Simulation summary

## α-Al$_2$O$_3$ [R$\bar{3}$c], hydrogen-zinc pair ($\mathrm{H_{i}}$–$\mathrm{Zn_{Al}}$), charge -1, spin 1/2, about C3 symmetry, nucleus: Zn with 1 H at 1.77 Å and 6 O at 1.99 to 2.15 Å, part of the defect, 1.77 Å from the atom with the most spin
HSE06 results
remark: this charge is never the stable one; the isotropic part lacks core polarization
smallest-magnitude principal value of the ⁶⁷Zn hyperfine tensor: 2.45 MHz
principal component of A(⁶⁷Zn) with the second-largest absolute value: -16.9 MHz
largest-magnitude principal value of the ⁶⁷Zn hyperfine tensor: -16.9 MHz